DFT results

According to r2SCAN+rVV10, the (011) surface of Sc2Te3 in Immm (ending in Te over Sc, Te and Sc, from the bulk band edges) has a valence band maximum below the vacuum level of 5.04 eV.

According to r²SCAN, the (110) half-Heusler NbRuSb surface (NbRuSb-terminated, with NbRuSb beneath, from the bulk band edges) has a valence band maximum below the vacuum level of 4.36 eV.

At the r²SCAN level, the (101) FPSrZn surface in P4/nmm, no. 129 (Sr-terminated, with ZnF beneath, from the bulk band edges) shows a valence band maximum below the vacuum level of 2.70 eV.

According to r²SCAN, the (110) As<sub>4</sub>Ca<sub>5</sub>P<sub>4</sub> surface in C2/m, no. 12 (terminated by a half layer of Ca, with As beneath, from the bulk band edges) has a valence band maximum below the vacuum level of 3.55 eV.